Simulation summary

baddeleyite-type hafnium oxide, S–Sr complex (S_O–Sr_Hf), charge +1, spin 1/2, on the O site with 3 Hf at a mean 2.08 Å, about C1 symmetry, nucleus: O with 3 Hf at 2.04 to 2.13 Å, 2.55 Å from the atom with the most spin
functional: r2SCAN on HSE06 geometries
remark: this charge is never the stable one
¹⁷O C_Q: 0.87 MHz
spin-up minus spin-down electron count in the atom's Voronoi cell: 0.060 electrons

α-cristobalite SiO2(101) with 4.9 single silanols per nm², etch step (*O)3SiF + H2O(g) → (*O)2SiF(OH) + *OH (H2O breaking the Si-O back bond; biaxially strained by -2%), 1.57 nm² cell
functional: rev-vdW-DF2//r2SCAN+rVV10
remark: r2SCAN+rVV10 missed its lab check on barriers; a higher saddle may lie on the way
activation energy E_a with respect to the adsorbed reactant state: 1.70 eV
E(TS) − E(separated reactants): 1.04 eV
reverse activation energy: 1.04 eV